First-principles data

Al$_{2}$ScGa$_{3}$N$_{6}$ (10$\bar{1}$0) surface (P31m), 14.6 Å thick | PBEsol | computed smallest direct gap 2.236 eV
NiPdSi$_{2}$ (100) surface (Pmn2$_{1}$), 5.1 Å thick | PBE | D(E) averaged from about 0.2 eV below to about 0.2 eV above E$_{F}$ 0.391 states/eV per atom